- spinel CdCr2Se4 (Fd-3m, No. 227): PBEsol+U (remark: of the electrons alone, at long wavelengths, on the crystal relaxed again in that, with a U of 2.8 eV on Cr) index of refraction 3.45, n_max − n_min 0.000; vs experiment: refractive index 3.02 (spinel, 298 K)
- Li2TiGeO5 (P4/nmm), on the r2SCAN structure: DFT-PBEsol (remark: on the structure from r²SCAN, of the electrons alone, at long wavelengths) index of refraction 1.94, n_max − n_min 0.0913
- γ-AgI, using r2SCAN+D4 cell and atomic positions: DFT (r2SCAN) (remark: of the electrons alone, at long wavelengths) index of refraction 2.16, n_max − n_min 0.000; vs experiment: refractive index 2.22 (sphalerite, at 589 nm); AgI (iodyrite, P63mc): size of the birefringence 0.01 (single crystal, at 589 nm)
- LiIO3 (P63, No. 173): PBE+D3 (remark: of the electrons alone, at long wavelengths) index of refraction 1.99, n_max − n_min 0.134; vs experiment: refractive index 1.883 (hexagonal, at 633 nm), size of the birefringence 0.15 (α, single crystal, approximate, no - ne)